Ti2VGe2Si4 in C222 by MACE-MPA-0 (machine-learned potential) => B0 157 GPa
WMo in C2/m, fixed TaMo cell by hybrid DFT (HSE06) => electronic density of states near the Fermi level (within about 0.2 eV) 0.396 states/eV per atom
CsAlSeS in Ama2 by DFT-PBEsol (remark: without LO-TO splitting) => highest phonon wavenumber at q = 0 (without LO–TO splitting) 493 1/cm
InPO₄ in I-4 by DFT-PBEsol => volumetric mass density 3.333 g/cm3, average nearest-neighbor distance ⟨dNN⟩ 1.628 Å, a-axis lattice constant 5.220 Å, unit-cell parameter c 7.673 Å, shortest interatomic distance involving In 2.035 Å; vs observed: InPO4 (orthorhombic, Cmcm): density = 4.828 g/cm³
SrCaO₂ in R-3m by DFT (r2SCAN) => B0 104 GPa
K₂VBr₃F in Immm by r2SCAN+D3(BJ)-ATM (remark: not the ground state) => calculated bandgap 1.1 eV
MgTlAlSeTe3 in P1 by TM => calculated bandgap 0.6 eV
PdIn in P6/mmm by DFT (r2SCAN) => resistivity ρ at 300 K 11 micro-ohm cm
SrCaHgGe in I-4m2 by WC => V/N 27 Å³/atom
CsAgAsCl₆ in C2 by DFT-PBEsol => frequency of the lowest Γ-point optical mode (negative values denote imaginary frequencies) 25.51 1/cm
SbTe5 in P2/m, +3% biaxial strain in the (001) plane by DFT-PBEsol (remark: without LO-TO splitting) => highest phonon wavenumber at q = 0 (without LO–TO splitting) 144 1/cm
Sr2ScTaO6 in I4/m by DFT (r2SCAN) => ε(0) 35
rutile GeO2 in P42/mnm, -2% uniaxial strain along [001] by GW (G0W0 from HSE06) => calculated bandgap 5.0 eV; vs observed: unstrained GeO2 (rutile, P42/mnm): band gap = 4.68 eV
MgHg₂STe₂ in P3m1 by DFT (r2SCAN) (remark: doubtful: the gap is so narrow that the bands may be inverted) => electron effective mass 0.04 m₀
AlB2-type ZrB₂, +1.5% shear deformation between [0001] and [1-100] by WC => calculated bandgap 0.0 eV
InGaO₂ in P3m1 by r2SCAN+D3(BJ) => formation energy per atom -1.4 eV/atom
Li₂Al₂Se₃Te in C2 by DFT-PBEsol => calculated bandgap 2.5 eV
delafossite CuGaO₂ by r2SCAN+D3(BJ)-ATM => formation energy per atom -1.5 eV/atom
BaAlGaSe4 in Ama2, +1.5% uniaxial strain along [001] by PET-OMat-S+D3(BJ) (machine-learned potential) => V/N 29 Å³/atom
ZrAuGa in F-43m by DFT-PBEsol => V/N 20 Å³/atom
RbKCdTe₂ in I-4m2 by PET-MAD-S 1.6+D3(BJ) (machine-learned potential) => B0 17 GPa
Hf3FeAl4 in P4/mmm by hybrid DFT (HSE06) => V/N 17 Å³/atom
ZnPSeS2 in C2/m by r2SCAN+D4 => electron effective mass 0.27 m₀
Mg2SnSiN4 in I-42m, -3% uniaxial strain along [100] by r2SCANh => calculated bandgap 2.6 eV